Calculated properties

Calculations on Ag2PdSn (Amm2) with optB86b-vdW yield a calculated band-gap energy of 0.00 eV.
With mBEEF, we obtain for InScY₂O (P4/mmm, #123) a calculated band-gap energy of 0.00 eV.
Calculations on In₂BP₃ (I4̄m2, #119) (uniaxial strain ∥ [001]: +3%, transverse dimensions constant) with HSE06 hybrid DFT yield a calculated band-gap energy of 1.04 eV.
With HSE06 hybrid DFT, we obtain for NiBa₃O₄ (R3̄c, #167) a calculated band-gap energy of 3.53 eV.
Calculations on Y2Cu2Ga (Cmmm) with HSE06 hybrid DFT yield a calculated band-gap energy of 0.00 eV.
Calculations on BiTa₂Na₃O₉ (P3̄m1, #164) with HSE06 hybrid DFT yield a calculated band-gap energy of 3.63 eV.
With r²SCAN+rVV10, we obtain for MoW₂SiC₄ (P3m1, #156) a calculated band-gap energy of 0.00 eV.
With HISS, we obtain for Pd₅Mn (P6̄2m, #189) (under +6.75% shear between [11̄00] and [112̄0]) (remark: not the ground state) a calculated band-gap energy of 0.00 eV.